First-principles data

[r²SCAN] N1 P1 Se1 (No. 24): density = 3.488 g/cm³, mean distance to the nearest neighbour = 1.817 Å, lattice constant a = 4.826 Å, lattice constant b = 5.891 Å, lattice constant c = 8.302 Å, mean distance from the Se site to its 2 nearest neighbours = 2.255 Å
[r²SCAN] W2InGaO8 (Imm2): density = 8.313 g/cm³, mean distance to the nearest neighbour = 1.960 Å, lattice constant a = 6.591 Å, lattice constant b = 6.593 Å, lattice constant c = 6.253 Å, mean distance from the W site to its 6 nearest neighbours = 1.970 Å
[r²SCAN] calcium lead titanium oxide CaPbTi2O6 (No. 99): density = 5.920 g/cm³, lattice constant a = 3.845 Å
[r²SCAN] As1 Nb2 P1 (No. 26): density = 6.980 g/cm³, mean distance to the nearest neighbour = 2.529 Å, lattice constant a = 3.491 Å, lattice constant b = 6.390 Å, lattice constant c = 6.222 Å, mean distance from the Nb site to its 6 nearest neighbours = 2.631 Å